{"compound": "gas-phase silylation Pt(MeCp)(CH3)3 + Si2H6 → Pt(MeCp)(SiH3)(CH3)2 + SiH3CH3", "method": "ωB97M-V//ωB97X-D3(BJ)", "remark": "not checked against measurements; part of the path wasn't followed, so the barrier may be higher; a far lower saddle may exist", "activation enthalpy at 298 K (from separated reactants, singlet path) [kJ/mol]": 146.3}
{"compound": "the gas-phase ion-pair formation e⁻ + POCl3 → PCl3⁺ + O⁻ + e⁻", "method": "PBE0-D3(BJ)//ωB97X-D3(BJ)", "remark": "not checked against measurements", "thermochemical threshold energy at 0 K [eV]": 13.39}
{"compound": "In₂O₃ with an amorphous structure", "system": "O atom (bonded to 4 In at 2.08 to 2.52 Å), quenched, defect-free, sample ID 2", "method": "r²SCAN", "remark": "such values missed their lab check; a learned potential made the glass", "quadrupole coupling C_Q of ¹⁷O [MHz]": -3.53, "field-gradient asymmetry η": 0.34}
{"compound": "the reaction AlFI2* → AlI2* + F* on Al/Co-terminated CoAl(110)", "method": "harmonic transition-state theory on RPBE//rev-vdW-DF2", "remark": "an adsorbate has partly split; the barrier may be too low, as DFT didn't follow the whole path", "log10 of the forward rate constant in s⁻¹ (200 °C)": -6.7, "log10 of the forward rate constant in s⁻¹ (300 °C)": -3.2, "log10 of the forward rate constant in s⁻¹ (400 °C)": -0.7}
{"compound": "the gas-phase dissociative ionization e⁻ + GaCl(OEt) → GaCl⁺ + OEt + 2 e⁻", "method": "CCSD(T)//ωB97X-D3(BJ)", "remark": "not checked against measurements; a structure keeps a stray imaginary mode", "thermochemical threshold energy at 0 K [eV]": 11.45}
{"compound": "fluorine at a Σ5 (001) twist grain boundary in face-centered cubic rhodium", "system": "substitutional at Rh site, 2.77 solute atoms/nm²", "method": "r²SCAN + Landauer transport", "remark": "this method missed its lab check on pure metals' clean boundaries; the solute changed the boundary's structure; may not be converged", "specific resistance added to the clean boundary's [fΩ m²]": 0.103, "specific resistance [fΩ m²]": 0.502, "mean electron reflection probability [%]": 54.4, "Landauer conductance per area [×10¹⁵ S/m²]": 1.085}
{"compound": "hydroxylated monoclinic HfO2(-111), with 2.3 terminal OH and 2.3 bridging OH per nm²", "system": "surface Hf atom (bonded to 6 O, and to Co of the adsorbate; 1.6 Å below the adsorbate-free surface's top heavy atom) beside intact adsorbed CoCp(CO)2, coverage 0.76 per nm²", "method": "HSE06 ΔSCF on r²SCAN+rVV10 geometries", "remark": "its lab check passed, but had no case like this; its calibration, in a metal, may not carry over; a bond of the surface opens; less sure, as electrons probably drifted into a level that the hole pulls down; less sure for a transition metal in a compound", "core-level Hf 4f7/2 binding energy (from the vacuum level of the adsorbate-free surface, calibrated to one measured line) [eV]": 21.40}
{"compound": "non-crystalline In–Ga–Zn oxide with [In]:[Ga]:[Zn] = 2:2:1", "system": "O atom (bonded to 2 In and 1 Ga; 2.68 Å from the defect) at interstitial H (charge -1; as H on metal; nearest metals Ga at 1.5 Å, Ga at 2.5 Å, In at 2.6 Å, In at 3.0 Å and In at 3.1 Å)", "method": "r²SCAN", "remark": "not checked against measurements; a learned potential made the glass; usually not the lowest form at this charge; includes a lasting rearrangement of the glass; without the cell's charged background, about 0.2 eV higher per unit of positive charge; with the core hole its sign may differ", "initial-state O 1s binding-energy shift (relative to its element's mean in the defect-free film) [eV]": -0.51, "initial-state O 1s binding-energy shift (relative to the same atom without the defect) [eV]": -0.10}
{"compound": "gas-phase ion-pair formation e⁻ + IrCp(CO)(CNMe) → IrCp(CNMe)⁻ + CO⁺ + e⁻", "system": "CNMe: methyl isocyanide", "method": "r²SCAN-D4//ωB97X-D3(BJ)", "remark": "not checked against measurements", "thermochemical threshold energy at 0 K [eV]": 15.54}
{"compound": "dissociation of adsorbed SiH₃SiHSiH₃ into adsorbed SiH₃SiH and SiH₃ on the Si-terminated C54 TiSi₂(111) surface", "method": "rev-vdW-DF2", "remark": "the saddle has no imaginary mode on a rigid slab", "Si-Si distance in the transition state (breaking bond) [Å]": 2.67, "net Bader charge on the adsorbate in the transition state [e]": -0.74, "zero-point correction to the forward barrier [eV]": -0.08}
{"compound": "interstitial O in amorphous In-Ga-Zn oxide (In:Ga:Zn = 3:2:1)", "system": "at a site where it rests at charge 0 as a peroxide ion, with O bonded to Ga at 1.93 Å, In at 2.28 Å, and O bonded to In at 2.25 Å", "method": "HSE06 (relaxed in HSE06)", "remark": "a learned potential made the glass; not checked against measurements, and a related check on crystals missed; one site in one model; includes a lasting rearrangement of the glass; a lower form of another sort isn't counted", "transition level below conduction band (0/-1) [eV]": -0.11, "transition level above valence band (0/-1) [eV]": 2.71}
{"compound": "a 2-atom Ni cluster on monolayer 1T-HfS2", "system": "lowest form found, unreacted with the surface", "method": "GGA-PBEsol", "remark": "the same calculation in r2SCAN+rVV10 missed its lab check; a cluster changed between flat and heaped in this method", "binding energy per atom against isolated adatoms (positive if bound) [eV]": -0.46, "energy to detach one atom as an isolated adatom [eV]": -0.91, "energy per atom relative to the bulk metal [eV]": 0.67, "binding energy per atom against free atoms (positive if bound) [eV]": 4.79}
{"compound": "gas-phase reaction Ga(iPrCp) → Ga + iPrCp", "method": "ωB97M-V//PBE0-D3(BJ)", "remark": "not checked against measurements", "bond dissociation enthalpy at 298 K [kJ/mol]": 340.8, "Gibbs energy of reaction at 298 K and 1 bar [kJ/mol]": 299, "Gibbs energy of reaction at 500 K and 1 bar [kJ/mol]": 271, "Gibbs energy of reaction at 700 K and 1 bar [kJ/mol]": 241}
{"compound": "adsorbed HF on bare Ti(0001)", "system": "coverage 0.84 per nm², reacted: split into F (on Ti) and H (on Ti), 1 F-H bond opened", "method": "vdW-DF2", "shortest bond from adsorbate F to surface Ti [Å]": 2.13}
{"compound": "crystalline InGaZnO₄ (R3m) at a substitutional Ge doping level of 1.4×10²¹/cm³ (In-site fraction 11.1%)", "system": "crystal with separate Ga and Zn layers, neutral dopants in a periodic supercell, undoped r2SCAN lattice parameters, without SOC", "method": "HSE06 on r²SCAN geometries", "remark": "not checked against measurements", "Fermi level above the conduction band edge (undoped host with as many electrons in jellium) [eV]": 1.374}
{"compound": "isolated system of one neutral potassium atom and one neutral selenium atom", "system": "lowest-energy state found, with respect to the isolated atoms", "method": "scalar-relativistic r²SCAN", "remark": "not checked against measurements", "interaction energy (1.8 Å apart) [eV]": 4.361, "interaction energy (2 Å apart) [eV]": 0.875, "interaction energy (2.2 Å apart) [eV]": -0.969, "interaction energy (2.4 Å apart) [eV]": -1.880}
{"compound": "O_i near the a-Al₂O₃/a-InGaZnO₄ interface", "system": "distance to interface 1 = 2.3 Å, in a-InGaZnO₄, CN(O) = 2 at q = +2, CN(Ga) = 2 and CN(Zn) = 1 at q = -2", "method": "TASK", "remark": "one site in one model; a metastable level in HSE06; the glass itself may hold the carrier; includes a wider rearrangement of the stack; the defect moves or rebonds away from this site; not converged with the cell's size; the same calculation in HSE06 missed its lab check", "transition level above valence band of amorphous InGaZnO4 (-1/-2) [eV]": 0.68}
{"compound": "β-ZrSi", "space_group": "Cmcm", "method": "r²SCAN + spin-orbit coupling + Boltzmann transport", "remark": "the same calculation in r2SCAN missed its lab check", "phonon-limited resistivity at 295 K (along a) [μΩ cm]": 14.8, "phonon-limited resistivity at 295 K (along b) [μΩ cm]": 14.3, "phonon-limited resistivity at 295 K (along c) [μΩ cm]": 11.2, "phonon-limited resistivity at 295 K (averaged over directions) [μΩ cm]": 13.3}
{"compound": "the reaction SiClN(C(CH3)(NCH3))(CH3)* → Me-amd* + SiCl* on Ru/Si-terminated CsCl-type RuSi(110)", "system": "Me-amd: N,N'-dimethylacetamidinate", "method": "harmonic transition-state theory on rev-vdW-DF2", "remark": "this method missed its lab check on barriers", "log10 of the forward rate constant in s⁻¹ (200 °C)": 7.8, "log10 of the forward rate constant in s⁻¹ (300 °C)": 8.6, "log10 of the forward rate constant in s⁻¹ (400 °C)": 9.2, "log10 of the backward rate constant in s⁻¹ (300 °C, per site at unit coverages)": 10.5}
{"compound": "[MoO₂(H₃SiO₄)(OH)(H₂O)₂] (solvent: water)", "system": "distorted octahedral, singlet, ligand bound by 1 O, protonated at O ×3; ligand, in any protonation state: silicate", "method": "ωB97M-V/SMD//B3LYP-D4 with no outer waters", "HOMO energy [eV]": -11.031, "LUMO energy (may be a diffuse state) [eV]": 0.146, "continuum solvation energy [kJ/mol]": -185.0, "dipole moment [D]": 18.24}
{"compound": "gas-phase reaction SnMe3(NMe2) → SnMe2(NMe2) + Me", "method": "PBE0-D3(BJ)", "Sn-C distance to the leaving ligand in the reactant [Å]": 2.152, "total Wiberg-Mayer bond order to the leaving ligand": 0.84, "relaxed force constant of the bond that breaks [N/m]": 205, "Bader charge on the leaving ligand in the reactant [e]": -0.39, "electronic dissociation energy to unrelaxed fragments [kJ/mol]": 316}
{"compound": "bare Cu(110)", "system": "reaction Hf(NMe2)4 → Hf(NMe2)3* + NMe2* (Hf(NMe2)4 = tetrakis(dimethylamido)hafnium) at a full inhibitor layer of butanethiol (bound by BuSH → C4H9S* + ½ H2; 5.6 per nm²), less one molecule per cell,, 1.08 nm² cell", "method": "rev-vdW-DF2//r²SCAN+rVV10", "remark": "not checked against measurements; a surface atom is drawn up, over an unknown barrier; from a constrained structure, not a true saddle; the inhibitors move aside, over an unknown barrier", "transition-state energy (relative to the separated reactants) [eV]": 3.00, "activation barrier (from the adsorbed state) [eV]": 3.66}
{"compound": "alpha-Al₂O₃", "space_group": "R-3c", "system": "F-vacancy pair (FO–VO), charge +1, atom: F with 4 Al at 1.92 to 2.17 Å, part of the defect", "method": "r²SCAN", "Bader charge of F (ground state) [e]": -0.95}
{"compound": "amorphous SiO₂ surface with an OH density of 4.1 nm⁻²", "system": "reaction [CH3O3S]* + Ru(EtCp)2 → EtCp* + [CH3O3S]Ru(EtCp) (Ru(EtCp)2 = bis(ethylcyclopentadienyl)ruthenium) at a full inhibitor layer of methanesulfonic acid (bound by MeSO3H + OH* → CH3SO3* + H2O; 3.4 per nm²), less one molecule per cell,, slab cell with a surface area of 1.45 nm²", "method": "r²SCAN+rVV10", "remark": "not checked against measurements; from a constrained structure, not a true saddle; one patch of a glass that a learned potential made; the constraint may raise the top; the slab has a lower form", "transition-state energy (relative to the separated reactants) [eV]": 2.96, "activation barrier (from the adsorbed state) [eV]": 3.83}